## monoclinic Bi3Te2Se2 (space group C2/m)
r2SCAN+rVV10 results
interband ε2 (0.5 eV): 14
interband ε2 (0.75 eV): 12
interband ε2 (1 eV): 8.2
interband ε2 (1.25 eV): 5.0
interband ε2 (1.5 eV): 8.9
interband ε2 (2 eV): 25

## tetragonal InIrCa2N (space group P4/mmm)
DFT (r2SCAN) results
interband ε2 (3 eV): 6.7
interband ε2 (5 eV): 4.1